Simulation summary

Within PBE, a (001) slab of B1 NaF (t_film = 6.8 Å) is found to have an electron affinity (EA) of 1.0 eV. Within LDA, iodine on the tellurium site (ITe) (next to 1 Bi, 2 Sb and 3 Te) in BiSbSeTe2 in Pm (with 12.5% iodine) is found to have a calculated electronic gap between occupied and empty levels of 0.000 eV. Within HSE06@PBE, a (10-10) slab of 4H-SiC in P63mc (hydrogen-terminated film, 10.7 Å thick) is found to have an electron affinity (EA) of 2.0 eV. A neutral cesium monovacancy (VCs) in CsRbZrCl6 in F-43m (36 atoms per supercell) was studied in PBE, where its total magnetic moment per cell equals 0.997 Bohr magnetons and its maximum local spin moment equals 0.020 Bohr magnetons. MgHg2S3 in P3m1 was studied in PBEsol, where its mean atomic volume equals 24 Å³ per atom. When C (diamond, Fd-3m) is measured, the band gap is 5.4 eV (298 K). C in Ia-3 was studied in non-SCC DFTB+LJ (tight binding), where its calculated electronic band gap equals 5.1 eV. CdHg3Se2Te2 in Cmm2 was studied in PBE, where its mean atomic volume equals 34 Å³ per atom. In the lab, undoped HfO2 (phase not stated) shows a band gap of 6.0 eV. Within PBEsol, nitrogen on the oxygen site (NO) in rutile HfO2 in P42/mnm (1 out of 16) is found to have a calculated widest band gap in the vicinity of the Fermi level of 2.795 eV and a calculated electronic gap between occupied and empty levels of 0.631 eV. Within PBE+D3, a (11-20) slab of MgCdSe2 in P3m1 (t_film = 8.6 Å) is found to have an ionization energy of 6.1 eV. Tin on the gallium site (SnGa) (next to 4 Sb) in Ga3AsSb2 in P3m1 (1 out of 12) was studied in PBE, where its DOS within ~0.4 eV of EF equals 0.126 states/eV per atom. Chlorine on the tellurium site (ClTe) (site 4 of 4) in a sheet of Ga3Te2Se (1 out of 12) was studied in PBEsol, where its calculated widest band gap in the vicinity of the Fermi level equals 1.467 eV and its calculated electronic gap between occupied and empty levels equals 0.000 eV. Within LDA, selenium on the chlorine site (SeCl) in CuCl in Pa-3 (1 out of 16) is found to have an a of 6.360 angstrom, an average bond length at the dopant site (4 nearest neighbors) of 2.302 angstrom and a lattice volume change on a per-atom basis of 0.856 %.